DFT results

LaIr (Pm-3m); GGA-PBE; calculated density 11.82 g cm⁻³; E_coh 6.34 eV/atom; density of states at the Fermi level 0.50 per eV per atom
TlThF5 (P2_1/m); r²SCAN; calculated density 7.81 g cm⁻³; formation energy with respect to competing phases 39 meV per atom; E_coh 5.50 eV/atom
LiAu5O8 (P-4m2); r²SCAN; calculated density 10.20 g cm⁻³; formation energy with respect to competing phases 69 meV per atom; E_coh 3.28 eV/atom
NaNbTeO6 (R3); r²SCAN; calculated density 5.08 g cm⁻³; formation energy with respect to competing phases 10 meV per atom; E_coh 4.94 eV/atom
CsFeH3 (P6_3/mmc); r²SCAN; calculated density 3.94 g cm⁻³; formation energy with respect to competing phases 52 meV per atom; E_coh 2.57 eV/atom; density of states at the Fermi level 0.31 per eV per atom
V2BeB2 (P4/mbm); r²SCAN; calculated density 4.96 g cm⁻³; formation energy with respect to competing phases 139 meV per atom; E_coh 5.70 eV/atom; density of states at the Fermi level 0.60 per eV per atom
KScW2O8 (P2/c); r²SCAN; calculated density 6.04 g cm⁻³; formation energy with respect to competing phases 24 meV per atom; E_coh 6.30 eV/atom
BeF2 (I4_132); GGA-PBE; calculated density 1.08 g cm⁻³; formation energy with respect to competing phases 84 meV per atom; E_coh 5.19 eV/atom; vs experiment: BeF2 (amorphous): density 1.986 g/cm³ (298 K); BeF2 (phase not stated): cohesive energy 5.13 eV per atom (heats of formation)
Sr2Co2O5 (P4/nbm); r2SCAN+U; calculated density 5.31 g cm⁻³; formation energy with respect to competing phases 42 meV per atom
BeB4 (Pnnm), no spin; GGA-PBE; calculated density 2.50 g cm⁻³; E_coh 5.62 eV/atom; density of states at the Fermi level 0.13 per eV per atom; vs experiment: BeB4 (tetragonal): density 2.57 g/cm³ (300 K, pycnometric)
KBrF2 (P4/mmm); r2SCAN+rVV10; calculated density 3.17 g cm⁻³; formation energy with respect to competing phases 47 meV per atom; E_coh 2.88 eV/atom
CaMg2Mn6P6 (P-3m1); r2SCAN+rVV10; calculated density 3.71 g cm⁻³; formation energy with respect to competing phases 93 meV per atom; E_coh 3.88 eV/atom; density of states at the Fermi level 0.07 per eV per atom
LuYF6 (P-6); r²SCAN; calculated density 6.05 g cm⁻³; formation energy with respect to competing phases 17 meV per atom; E_coh 6.14 eV/atom
PbBi4Te7 (P-3m1); optB86b-vdW; calculated density 7.74 g cm⁻³; formation energy with respect to competing phases 3 meV per atom; vs experiment: density 7.94 g/cm³ (kochkarite, measured specific gravity, natural mineral)
CoBeSi (Pnma); r²SCAN; calculated density 4.85 g cm⁻³; formation energy with respect to competing phases 233 meV per atom; E_coh 4.52 eV/atom; density of states at the Fermi level 0.30 per eV per atom
Li4EuP2 (R-3m); r²SCAN; calculated density 3.34 g cm⁻³; formation energy with respect to competing phases -6 meV per atom; E_coh 3.14 eV/atom; density of states at the Fermi level 0.21 per eV per atom